Calculated properties

| Crystal | Method | Specific surface energy [J/m^2] |
|---|---|---|
| B2 ScAu (110) | DFT (r2SCAN) | 1.2 |